Simulation summary

1. gaseous CoCl2(NMe3), name: dichloro(trimethylamine)cobalt: r2SCAN-D4//ωB97X-D3(BJ) (remark: not checked against measurements) VIE 8.45 eV, vertical electron affinity EA_v 1.32 eV, EA_adiab 1.43 eV, vertical electron detachment energy of the anion 1.83 eV
2. gaseous OsO, name: osmium monoxide: ωB97M-V//ωB97X-D3(BJ) (remark: a ground state's spin is unsure; spin-contaminated; lacks the spin-orbit correction) VIE 9.01 eV
3. gaseous Ta(NH2)5, name: pentaamidotantalum: r2SCAN-D4//ωB97X-D3(BJ) (remark: not checked against measurements) VIE 7.74 eV, IP_ad 7.36 eV, EA_adiab -0.17 eV, vertical electron detachment energy of the anion 0.36 eV
4. gaseous SiMe(NMe2)2, name: bis(dimethylamido)(methyl)silicon: B2GP-PLYP-D3(BJ)//ωB97X-D3(BJ) (remark: not checked against measurements) VIE 6.30 eV, IP_ad 5.04 eV, vertical electron affinity EA_v 0.10 eV, EA_adiab 0.84 eV, vertical electron detachment energy of the anion 1.47 eV
5. gaseous ZnEt(NH2), name: amido(ethyl)zinc: PBE0-D3(BJ)//ωB97X-D3(BJ) (remark: not checked against measurements) VIE 8.69 eV, IP_ad 8.48 eV
6. gaseous RuOF4, name: tetrafluorooxoruthenium: B2GP-PLYP-D3(BJ)//ωB97X-D3(BJ) (remark: not checked against measurements; spin-contaminated) VIE 12.18 eV, IP_ad 12.10 eV
7. gaseous Ru(acac)2(CO)2, name: bis(acetylacetonato)dicarbonylruthenium: ωB97M-V//ωB97X-D3(BJ) (remark: not checked against measurements) VIE 7.94 eV, IP_ad 7.38 eV, EA_adiab 0.75 eV, vertical electron detachment energy of the anion 2.41 eV
8. gaseous B2Br4, name: diboron tetrabromide: B2GP-PLYP-D3(BJ)//ωB97X-D3(BJ) VIE 9.91 eV, IP_ad 9.44 eV
9. gaseous WF4Cl, name: chlorotetrafluorotungsten: r2SCAN-D4//ωB97X-D3(BJ) (remark: not checked against measurements) VIE 8.90 eV, IP_ad 8.52 eV, vertical electron affinity EA_v 1.43 eV, EA_adiab 2.26 eV, vertical electron detachment energy of the anion 2.80 eV
10. gaseous AsHBr, name: bromohydridoarsenic: ωB97M-V//ωB97X-D3(BJ) (remark: not checked against measurements) VIE 8.84 eV, IP_ad 8.74 eV, vertical electron affinity EA_v 1.47 eV, EA_adiab 1.61 eV, vertical electron detachment energy of the anion 1.69 eV
11. gaseous MoFCl4, name: tetrachlorofluoromolybdenum: ωB97M-V//ωB97X-D3(BJ) (remark: not checked against measurements; unsure, as CCSD(T) disagrees) VIE 9.82 eV
12. gaseous YCl2(SH), name: dichloro(sulfanyl)yttrium: r2SCAN-D4//ωB97X-D3(BJ) (remark: not checked against measurements) VIE 9.87 eV, IP_ad 9.16 eV, vertical electron affinity EA_v 1.37 eV, EA_adiab 1.47 eV, vertical electron detachment energy of the anion 1.59 eV
13. gaseous CrH2, name: chromium dihydride: CCSD(T)//ωB97X-D3(BJ) (remark: not checked against measurements) VIE 8.78 eV, adiabatic IE with rearrangement upon ionization 6.35 eV, vertical electron affinity EA_v 0.54 eV, EA_adiab 1.29 eV, vertical electron detachment energy of the anion 1.60 eV
14. gaseous WBr3, name: tungsten tribromide: CCSD(T)//ωB97X-D3(BJ) (remark: not checked against measurements) VIE 8.09 eV, vertical electron affinity EA_v 1.65 eV, EA_adiab 2.10 eV, vertical electron detachment energy of the anion 2.64 eV
15. gaseous Zn(NHtBu), name: (tert-butylamido)zinc: r2SCAN-D4//ωB97X-D3(BJ) (remark: not checked against measurements) VIE 7.47 eV, vertical electron affinity EA_v 1.05 eV, EA_adiab 1.21 eV, vertical electron detachment energy of the anion 1.50 eV
16. gaseous ZrFCl3, name: trichlorofluorozirconium: B2GP-PLYP-D3(BJ)//ωB97X-D3(BJ) VIE 11.89 eV
17. gaseous AsEt3, name: triethylarsine: PBE0-D3(BJ)//ωB97X-D3(BJ) VIE 8.18 eV, IP_ad 7.51 eV
18. gaseous SbBr2, name: antimony dibromide: B2GP-PLYP-D3(BJ)//ωB97X-D3(BJ) (remark: not checked against measurements) VIE 8.08 eV, IP_ad 8.05 eV, vertical electron affinity EA_v 1.69 eV
19. gaseous Cu(hfac)(vtms), name: (hexafluoroacetylacetonato)(vinyltrimethylsilane)copper: B2GP-PLYP-D3(BJ)//ωB97X-D3(BJ) (remark: not checked against measurements; the double hybrid and the other functionals disagree) VIE 9.85 eV, IP_ad 9.06 eV
20. gaseous SiCl2Br2, name: dibromodichlorosilane: r2SCAN-D4//ωB97X-D3(BJ) (remark: this method's mean absolute error is over its lab check's limit) VIE 10.41 eV
21. gaseous SiH3(NH2), name: aminosilane: ωB97M-V//ωB97X-D3(BJ) (remark: not checked against measurements) VIE 9.99 eV, IP_ad 9.48 eV
22. gaseous nOctSH, name: 1-octanethiol: ωB97M-V//ωB97X-D3(BJ) VIE 9.08 eV, IP_ad 8.68 eV
23. gaseous YFCl2, name: dichlorofluoroyttrium: CCSD(T)//ωB97X-D3(BJ) (remark: not checked against measurements) VIE 11.68 eV, IP_ad 10.63 eV, vertical electron affinity EA_v 1.20 eV, EA_adiab 1.39 eV, vertical electron detachment energy of the anion 1.59 eV
24. gaseous WO2(OMe), name: methoxodioxotungsten: PBE0-D3(BJ)//ωB97X-D3(BJ) (remark: not checked against measurements) VIE 9.37 eV, IP_ad 8.72 eV, vertical electron affinity EA_v 1.75 eV, EA_adiab 1.92 eV, vertical electron detachment energy of the anion 2.10 eV